DFT results

Calculations on β-Si₃N₄ with DFT (PBE) yield a hole effective mass m_h* harmonically averaged over directions of 1.006 m₀. With DFT (PBEsol), we obtain for Rb₂PbO₃ [Cmcm, orthorhombic] (remark: doubtful) a hole effective mass m_h* harmonically averaged over directions of 2.263 m₀.